Calculated properties

compound & space group & case & functional & remark & result \\
\hline
elementary step Ru(C$_{2}$H$_{5}$)* + * → Ru(CH$_{3}$CH)* + H* on Ru(0001) & - & - & harmonic transition-state theory on RPBE//rev-vdW-DF2 & - & log10 k$_{f}$(200 °C) in s⁻¹ 6.1; log10 k$_{f}$(300 °C) in s⁻¹ 7.3; log10 k$_{f}$(400 °C) in s⁻¹ 8.1; log10 of the reverse rate constant in s⁻¹ at 300 °C, per site at unit coverages 8.2 \\
non-crystalline InGaZnO$_{4}$ formed by cooling at 3 kelvin per picosecond & - & O atom (bonded to 3 Ga; to 2 Ga and 1 Zn without the defect; 1.46 Å from the defect) at an O vacancy (charge +2; the missing O was bonded to 3 Ga; nearest metals Ga at 1.7 Å, Ga at 2.1 Å, Ga at 2.7 Å, Ga at 2.7 Å and In at 3.3 Å) & HSE06 on r²SCAN geometries & such values missed their lab check; a learned potential made the glass; includes a lasting rearrangement of the glass & ¹⁷O quadrupolar coupling constant C_Q 5.51 MHz \\
gas-phase dissociation C2F5CN⁻ (much stretched) → CF2CN⁻ + CF3 & - & parent molecule: pentafluoropropionitrile & ωB97M-V//ωB97X-D3(BJ) & not checked against measurements & ΔE of dissociation at 0 K 2.18 eV \\
step Al(Me-amd)(C$_{2}$H$_{5}$)_ad → Al(Me-amd)_ad + C$_{2}$H$_{5}$_ad on the Al/Ni-terminated NiAl(110) slab & - & Me-amd: N,N'-dimethylacetamidinate & rev-vdW-DF2 & - & transition-state Al–C bond length for the bond being broken 2.70 Å; magnitude of the imaginary frequency at the transition state in the rigid-slab approximation 108 cm-1; q$_{ads}$(TS), net Bader charge 0.38 e; ΔZPE‡ (forward) -0.03 eV \\
Si0.5Ge0.5(100)-(2×1), with one H on each dimer atom versus amorphous SiO2 with 4.1 OH per nm² & - & initial uptake of SiH4 with no inhibitor, 10 Pa precursor partial pressure & transition-state theory on HSE06-D3(BJ)//r²SCAN+rVV10 (no better than guessing on published processes) & r2SCAN+rVV10 missed its lab check on sticking probabilities; first steps on ideal surfaces, not a film's selectivity; one patch of a glass that a learned potential made; the slab has a lower form; this approach missed its lab check on selectivity & log10 of the uptake rate on H-terminated SiGe over that on SiO2 (400 °C) -3.1; log10 of the uptake rate on H-terminated SiGe over that on SiO2 (500 °C) -2.5; log10 of the uptake rate on H-terminated SiGe over that on SiO2 (600 °C) -2.0 \\
Ti (titanium) & No. 194 & interstitial C diffusion, highest-energy transition state of (001) in-plane migration, C neighboring 6 Ti & DFT (r2SCAN) & - & Bader charge on C -2.18 e; C Bader volume 14.0 Å³ \\
the reaction CCHCHCCCH2CC* → CCHCHCCCHCC* + H* on Ir(211) & - & - & RPBE//rev-vdW-DF2 & not checked against measurements & ΔE$_{r}$ (each adsorbed species calculated separately) 0.23 eV \\
rutile (titanium(IV) oxide) & - & Cl$_\text{i}$ center, atoms exchanged with reservoirs of the pure elements & r²SCAN with HSE06 band edges & a lower state may be missing; the guest may have taken a host atom's site; not checked against measurements & formation energy (E$_{F}$ = E$_{g}$/2) 4.60 eV; ground-state defect charge for E$_{F}$ − E$_{V}$ = E$_{g}$/2 1 e \\
HfO$_{2}$ with an amorphous structure & - & reaction Hf-O + HCl → Hf-Cl + H-O of one molecule with one Hf-O bond, at one representative 2.12 Å Hf–O bond, attacked Hf coordinated by 7 O, leaving O by 4 Hf at 97°, 103° and 104° to that bond & r²SCAN+rVV10 & a learned potential made the glass; other bonds change too; the molecule falls apart with no barrier; the attacked bond doesn't fully break; includes a lasting rearrangement of the glass & zero-point energy correction to the reaction energy (relative to the free gas and the empty glass) 0.16 eV \\
gas-phase reaction [GaMe2(NMe2)]2 → 2 GaMe2(NMe2) & - & - & CCSD(T)//PBE0-D3(BJ) & not checked against measurements & heat of dissociation at 298 K 196.1 kJ mol⁻¹ \\
oxygen vacancy in amorphous In–Zn–O (In:Zn = 1:2) & - & mean of O bonded to 3 In and 1 Zn & DFT (r2SCAN) & a learned potential made the glass; not checked against measurements & energy relative to the average O site, charge +2 -0.05 eV \\
the gas-phase dissociative electron attachment e⁻ + BMe2I → BMe2 + I⁻ & - & - & PBE0-D3(BJ)//ωB97X-D3(BJ) & not checked against measurements & reaction threshold energy from thermochemistry at 0 K 0.72 eV \\
amorphous MoO$_{3}$ with 4.1 × 10¹⁴ OH/cm² (model of Mo native oxide) & - & reaction Ru(tmm)(CO)3 → Ru(tmm)(CO)2* + CO (Ru(tmm)(CO)3 = tricarbonyl(trimethylenemethane)ruthenium), cell footprint 1.46 nm², gas pressure set to 10 Pa & transition-state theory on rev-vdW-DF2//r²SCAN+rVV10 & this method missed its lab check on sticking probabilities; a lower path may exist; its electronic state is in doubt; may be too low, as electrons probably enter the slab's coarsely sampled conduction band; one patch of a glass that a learned potential made; with estimated vibrations & common logarithm of the net per-site reaction rate in s⁻¹ at 150 °C, competition from other reactions ignored -15.1; common logarithm of the net per-site reaction rate in s⁻¹ at 250 °C, competition from other reactions ignored -12.3; common logarithm of the net per-site reaction rate in s⁻¹ at 350 °C, competition from other reactions ignored -10.3; common logarithm of the net per-site reaction rate in s⁻¹ at 450 °C, competition from other reactions ignored -8.9 \\
the reaction Rh(acac)* + H* → Rh* + Hacac* on Rh(111) & - & Hacac: acetylacetone (enol), acac: acetylacetonate & harmonic transition-state theory on RPBE//rev-vdW-DF2 & the saddle is only one stage's, and another may be higher; DFT didn't follow the whole path & log10 k$_{fwd}$ (s⁻¹ per site, unit coverages) at 200 °C -1.1; log10 k$_{fwd}$ (s⁻¹ per site, unit coverages) at 300 °C 1.3; log10 k$_{fwd}$ (s⁻¹ per site, unit coverages) at 400 °C 3.0; log10 of the reverse rate constant in s⁻¹ at 300 °C, per site at unit coverages 8.8 \\
vapor-phase ligand metathesis of TiI4 with Al(CH3)2Cl giving TiClI3 and Al(CH3)2I & - & - & ωB97X-D3(BJ) & - & length of the reacting Ti–I bond in the first reactant 2.49 Å; Ti–I Mayer bond order in the first reactant (reacting bond) 1.33; Hirshfeld charge of Ti in the first reactant 0.17 e; length of the reacting Al–Cl bond in the second reactant 2.11 Å; Al-Cl Mayer BO (reacting bond, reactant 2) 1.14; Hirshfeld partial charge on the Al atom of the second reactant 0.58 e \\
SiCl$_{2}$F$_{2}$* -> SiClF$_{2}$* + Cl* on δ-Ni$_{2}$Si(100) with Ni termination, in the b < a < c setting & - & - & r²SCAN+rVV10//rev-vdW-DF2 & not checked against measurements & ΔE$_{r}$ (each adsorbed species calculated separately) -1.09 eV \\